Calculated properties

monoclinic NbAsP in C2/m, #12, +2.4% shear, axes [001] and [010]
functional: SevenNet-0 (machine-learned potential)
E_strained − E_unstrained: 1.308 meV/atom
shear stress τ: 1.009 GPa

tetragonal Mo2Cu in I4/mmm, #139
functional: PET-MAD-S 1.6 (machine-learned potential)
G_VRH: 84.13 GPa
Young's modulus (Voigt–Reuss–Hill average): 222.4 GPa
second-order elastic constant C11: 332.2 GPa
second-order elastic constant C12: 166.4 GPa
second-order elastic constant C13: 155.5 GPa
second-order elastic constant C33: 267.9 GPa

orthorhombic HfNbPd4 in Pmmm, #47, fixed TaNbPd4 cell
functional: HSE06 hybrid DFT
N(E) within ~0.2 eV of E_F: 0.485 states/eV per atom

tetragonal TaMoIr2 in I-4m2, #119, fixed TaFeIr2 cell
functional: DFT (PBEsol)
remark: without LO-TO splitting
ω_max(Γ): 249 cm-1

tetragonal Ga4GeSb2Te in I-42m, #121
functional: PET-MAD-S 1.6 (machine-learned potential)
atomic volume: 27.7 Å^3/atom

hexagonal YTlSSe in P-6m2, #187, uniaxial strain ε = -1.2% along [0001]
functional: PET-MAD-S 1.6 (machine-learned potential)
remark: without LO-TO splitting
ω_max(Γ): 276 cm-1

monoclinic NiBi2 in C2/m, #12, +2.4% strain along [001], no Poisson relaxation
functional: HISS
theoretical band gap E_g: 0.00 eV

monoclinic Pb3SnS4 in C2/m, #12, -0.75% biaxial strain parallel to (001)
functional: HSE06 hybrid DFT
remark: doubtful
theoretical minimum direct band gap: 0.546 eV

trigonal SnGe4Si7 in P3m1, #156
functional: r2SCAN meta-GGA
formation energy: 0.06 eV atom⁻¹

cubic Fe2GaV in Fm-3m, #225, -0.75% biaxial strain parallel to (001)
functional: DFT (PBEsol)
N(E) within ~0.2 eV of E_F: 0.149 states/eV per atom
E_strained − E_unstrained: 1.763 meV/atom
average in-plane stress (tensile positive): -3.365 GPa

Sc6AlFeO2 in Fm-3m
functional: rev-vdW-DF2
N(E) within ~0.4 eV of E_F: 0.908 states/eV per atom
spin polarisation near the Fermi level: -23.15 %
maximum local spin moment: 2.514 Bohr magnetons

tetragonal LaNiCuSi2 in I-4m2, #119
functional: MACE-MPA-0 (machine-learned potential)
formation energy: -0.68 eV atom⁻¹

AuNi2Sn in P4/mmm
functional: HSE06 hybrid DFT
N(E) within ~0.2 eV of E_F: 0.306 states/eV per atom
avg. Fermi velocity v_F: 6.735 10⁵ m/s
G_VRH: 48.47 GPa
Young's modulus (Voigt–Reuss–Hill average): 132.3 GPa
second-order elastic constant C11: 253.9 GPa
second-order elastic constant C12: 84.48 GPa

monoclinic ZrMoS4 in Pm, #6
functional: r²SCAN+D3(BJ)
a: 5.907 Å
unit-cell edge length b: 3.337 Å
lattice parameter c: 6.311 Å
ρ: 4.419 g/cm^3
mean nearest-neighbour distance: 2.448 Å
lattice angle β of the conventional cell: 107.7 °

SrCdAsI in R-3m
functional: HSE06+D3(BJ)
formation energy: -1.29 eV atom⁻¹

orthorhombic LaSe2 in Immm, #71
functional: r2SCAN meta-GGA
low-frequency dielectric constant: 15.0